First-principles data

compound, system, theory, remark, ΔE_elec(triplet − quintet) [eV]
gaseous W(PF3), name: (trifluorophosphine)tungsten, PBE0-D3(BJ)//ωB97X-D3(BJ), "the triplet is spin-contaminated, so the true gap may differ much; a ground state's spin is unsure", 0.44
gaseous RhS⁺, "quintet, cation of: rhodium monosulfide", r2SCAN-D4//ωB97X-D3(BJ), "the triplet is spin-contaminated, so the true gap may differ much", 0.28